Computed values

crystal, symmetry, system, theory, remark, result, experiment
CaMg2Sb2O8, P-3, -, DD-RSH-CAM, -, calculated band-gap energy 6.51 eV, -
NbGa, "Cmmm, No. 65", -, DFT-PBEsol, -, compression modulus 158 GPa, -
LaLu2Zn, "P4mm, No. 99", -, PET-OMat-S (machine-learned potential), -, frequency of the lowest Γ-point optical mode (negative values denote imaginary frequencies) 68.29 cm^-1, -
SrZrF6, P312, -, DFT-r2SCAN, -, calculated min. direct gap 7.917 eV, -
CuCdAlS3, "Cm, No. 8", (001)-plane biaxial strain: +2%, DFT-r2SCAN, -, strain-induced change in total energy 4.878 meV atom⁻¹; direction-averaged in-plane stress σip (positive for tension) 1.888 GPa, -
La4NiAl3, "Pmm2, No. 25", fixed La4NiGa3 cell, SG4, -, density of electronic states g(E) within roughly 0.2 eV on either side of the Fermi level 1.067 states/eV per atom, -
PtPdAgGa, P4mm, -, DFT-r2SCAN, -, 300 K lattice-scattering resistivity in the basal plane 5.325 μΩ-cm; ρph(300 K) along c 4.086 μΩ-cm; electron-phonon coupling strength λ 0.196; electron mean free path (EMFP) at 300 K 26.63 nm, -
ScNbS4, C2/m, -, DFT-PBEsol, doubtful: the gap is so narrow that the bands may be inverted, hole effective mass (harmonic mean over directions) 0.870 m0, -
FePtNi10, "C2/m, No. 12", -2.4% uniaxial strain parallel to [010], EAM (force field), -, frequency of the lowest Γ-point optical mode (negative values denote imaginary frequencies) 76.94 cm^-1, -
Mg2SiO4, Cmc21, at 5 GPa, DFT-PBEsol, -, static dielectric constant κ 14.0, "Mg2SiO4 (Pnma) at ambient pressure: static permittivity = 6.4 (ceramic, at 8 GHz)"
Cs5K3S2Se2, "Cm, No. 8", -, DFT-r2SCAN, -, highest Γ-point phonon frequency of the simulation cell 173.9 cm^-1; excess enthalpy over a mechanical mixture of R-3m Cs4SSe and R-3m K4SSe 30.95 meV atom⁻¹, -
3R-molybdenum(IV) sulfide, "R3m, No. 160", +3% uniaxial strain parallel to [11-20], rev-vdW-DF2, -, frequency of the lowest Γ-point optical mode (negative values denote imaginary frequencies) 276.1 cm^-1, -